{"compound": "I-42d SiO2(100) on Pm-3m NiAl(110)", "method": "r2SCAN+rVV10", "remark": "this method missed its lab check", "film material's bulk static relative permittivity normal to the interface": 3.75, "bulk high-frequency dielectric constant of the film material along the film normal": 2.20}
{"compound": "Ba₀.₅Pb₀.₅HfO₃/CaZrO₃ heterojunction, coherently strained to (001)-oriented Sr₀.₅Ca₀.₅ZrO₃", "method": "a dielectric-dependent hybrid + SOC", "remark": "this method failed a lab check: barrier for electrons", "Ec(CaZrO₃) - Ec(Ba₀.₅Pb₀.₅HfO₃) [eV]": 1.230}
{"compound": "interface between YGa₂ and GaN(000-1)", "method": "r2SCAN with HSE06 band edges", "remark": "this method failed its lab check", "n-type barrier height [eV]": 0.47, "p-type barrier height [eV]": 2.68}
{"compound": "Tc(0001)/InSe(0001) (P-6m2) junction", "method": "r2SCAN+rVV10", "remark": "this method failed a lab check: work of separation", "work of separation per unit area [J/m²]": 1.13}
{"compound": "In₄Se₃(010)/MgSe(100) heterojunction", "method": "r2SCAN+rVV10 with HSE06 band edges", "Ev(In₄Se₃) - Ev(MgSe) [eV]": 0.87, "Ec(In₄Se₃) - Ec(MgSe) [eV]": -1.05}
{"compound": "AgI(110)/CdTe(110) heterojunction", "method": "r2SCAN+rVV10 with dielectric-dependent hybrid r2SCAN band edges", "remark": "not checked against measurements", "Ev(AgI) - Ev(CdTe) [eV]": -0.57, "Ec(AgI) - Ec(CdTe) [eV]": 0.78}
{"compound": "interface between ScB₁₂ and ZnO(000-1)", "method": "DFT (r2SCAN)", "areal energy density of the interface [J/m²]": -1.58}
{"compound": "NaErS₂(0001)/PbSe(111) junction", "method": "r2SCAN+rVV10", "work of separation per unit area [J/m²]": 0.86, "shortest interfacial contact distance [angstrom]": 2.77, "interface dipole potential [eV]": -2.18}
{"compound": "SrZr0.25Ti0.75O3/LaAl0.25Ga0.75O3 on SrZr0.25Ti0.75O3(001)", "method": "a dielectric-dependent hybrid + SOC", "remark": "this method failed a lab check: barrier for electrons", "Ec(LaAl₀.₂₅Ga₀.₇₅O₃) - Ec(SrZr₀.₂₅Ti₀.₇₅O₃) [eV]": 2.170}
{"compound": "NbRh₃(110)/YScO₃(100) junction", "method": "r2SCAN+rVV10", "shortest interfacial contact distance [angstrom]": 1.96, "interface dipole potential [eV]": 0.85}
{"compound": "SiGe (Ge fraction 0.53125)/SiGe (Ge fraction 0.1875) heterojunction, coherently strained to (110)-oriented Si₀.₈₁₂₅Ge₀.₁₈₇₅", "method": "HSE06 + SOC", "Ec(Si₀.₈₁₂₅Ge₀.₁₈₇₅) - Ec(Si₀.₄₆₈₇₅Ge₀.₅₃₁₂₅) [eV]": -0.110, "Ev(Si₀.₄₆₈₇₅Ge₀.₅₃₁₂₅) - Ev(Si₀.₈₁₂₅Ge₀.₁₈₇₅) [eV]": 0.366, "computed band gap Eg of Si₀.₄₆₈₇₅Ge₀.₅₃₁₂₅ [eV]": 0.798, "computed band gap Eg of Si₀.₈₁₂₅Ge₀.₁₈₇₅ [eV]": 1.055}
{"compound": "SrTiO₃(100)/InGa₃N₄(010) [wurtzite (11-20)] junction", "method": "r2SCAN+rVV10", "work of separation per unit area [J/m²]": 2.37, "shortest interfacial contact distance [angstrom]": 1.95, "interface dipole potential [eV]": -0.23}
{"compound": "Cu(111)/VSi-terminated V₃Si(001) interface", "method": "r2SCAN+rVV10", "interface separation energy [J/m²]": 3.65, "adhesion work (no more than twice the surface energy of the metal) [J/m²]": 3.65, "contact angle [°]": 14, "interfacial separation [angstrom]": 2.05}
{"compound": "Sn(100) contact on B₆P(01-12)", "method": "r2SCAN+rVV10 with HSE06 band edges", "remark": "this method failed a lab check: a barrier's change between two metals on one substrate", "n-type barrier height [eV]": 1.32, "p-type barrier height [eV]": 1.88}
{"compound": "Ga in place of Si at the interface of CoSi2(110) on Si(110)", "system": "1.59×10¹⁴ per cm²", "method": "DFT (r2SCAN)", "remark": "an idealized interface; this method failed its lab check", "ΦBn [eV]": 0.44, "hole barrier height [eV]": 0.34}
{"compound": "CuGaTe₂(103)/CuAlTe₂(103) junction, fit 2", "method": "r2SCAN+rVV10", "work of separation per unit interface area [J/m²]": 1.37, "shortest interfacial contact distance [angstrom]": 2.56, "interface dipole energy [eV]": -0.31}
{"compound": "cubic CdSe(110)/InGaSb₂(100) [zincblende (110)] heterojunction", "method": "r2SCAN+rVV10", "remark": "not checked against measurements", "Ev(CdSe) - Ev(InGaSb₂) [eV]": -1.32, "Ec(CdSe) - Ec(InGaSb₂) [eV]": -0.26}
{"compound": "N in place of Si at the interface of NiSi2(001) on Si(001)", "system": "1.69×10¹⁴ per cm²", "method": "DFT (r2SCAN)", "remark": "another sort of site lies lower; a nearly equal site gives another shift; an idealized interface; this method failed its lab check", "interface segregation energy E_seg with respect to bulk Si [eV]": -0.59, "energy of segregation to the interface from within NiSi₂ [eV]": -1.13, "site energy inside NiSi₂ with respect to that inside Si [eV]": 0.54, "n-type SBH modulation by the interfacial dopant, relative to the undoped contact [eV]": 0.07}
{"compound": "Ta₂C(01-11)/Ti(10-10) junction", "method": "r2SCAN+rVV10", "work of separation per unit area [J/m²]": 4.47, "shortest interfacial contact distance [angstrom]": 2.15, "contact potential difference V_CPD [eV]": 0.58}
{"compound": "amorphous Hf0.8La0.2O1.38N0.35 on 4H-SiC", "method": "r2SCAN with hybrid band edges", "remark": "a learned potential made the glass", "valence band offset (barrier for holes) [eV]": 1.18}
{"compound": "WSi₂(001)/InGaAs₂(100) [zincblende (110)] junction", "method": "r2SCAN+rVV10", "remark": "this method failed a lab check: work of separation", "work of separation per unit area [J/m²]": 1.49}
{"compound": "Co(0001)/CeO₂(111) interface", "method": "r2SCAN+rVV10 with HSE06 band edges", "n-type barrier height [eV]": 0.83}
{"compound": "amorphous Al₂Mg₂O₅/ML MoSe₂ interface", "method": "r2SCAN with hybrid band edges", "remark": "a learned potential made the glass; this method failed its lab check", "conduction band offset (Al₂Mg₂O₅ relative to MoSe₂) [eV]": 2.383, "valence band offset (barrier for holes) [eV]": 2.412}
{"compound": "BL YCBr", "method": "r2SCAN+rVV10", "separation energy per unit area [J/m²]": 0.226, "tangential stiffness [GPa/nm]": 10.6, "van der Waals gap (nucleus to nucleus) [angstrom]": 3.156}
{"compound": "crystalline Ta₃AlN₄ on an amorphous Al₂O₃ substrate, with 7 interfacial O atoms per nm²", "method": "DFT (r2SCAN)", "remark": "a learned potential made the glass; this method failed its lab check", "metal gate effective work function [eV]": 4.687}
{"compound": "CoPb on an amorphous SiO₂ substrate", "method": "DFT (r2SCAN)", "remark": "a learned potential made the glass", "metal gate effective work function [eV]": 3.942, "vacuum work function of the electrode cleaved from the insulator [eV]": 3.901, "unrelaxed work of separation [J/m²]": 0.056}
{"compound": "I-42d ZnGeAs2(110) on P-4m2 AlInAs2(112) [zincblende (110)], fit 2", "method": "r2SCAN+rVV10 with dielectric-dependent hybrid r2SCAN band edges", "remark": "not checked against measurements", "Ev(ZnGeAs₂) - Ev(AlInAs₂) [eV]": 0.35, "Ec(ZnGeAs₂) - Ec(AlInAs₂) [eV]": -0.27}
{"compound": "interface between Be₄B and ZnO(10-10)", "method": "r2SCAN with HSE06 band edges", "remark": "this method failed its lab check", "n-type barrier height [eV]": -0.35, "p-type barrier height [eV]": 2.85}
{"compound": "Ni(001) on Zr-ended SrZrO3(101) (orthorhombic perovskite structure)", "method": "r2SCAN+rVV10 with HSE06 band edges", "n-type barrier height [eV]": 2.27}
{"compound": "PtBi on ZnO(0001)", "method": "r2SCAN with HSE06 band edges", "remark": "this method failed its lab check", "n-type barrier height [eV]": -0.75, "p-type barrier height [eV]": 3.25}
{"compound": "interface between CaSi and diamond(111)", "method": "DFT (r2SCAN)", "areal energy density of the interface [J/m²]": 3.19}
{"compound": "NdZn(110) contact on tetragonal HfO₂(100)", "method": "r2SCAN+rVV10 with HSE06 band edges", "remark": "this method failed a lab check: a barrier's change between two metals on one substrate; 4f levels left out", "n-type barrier height [eV]": 1.74, "p-type barrier height [eV]": 4.56}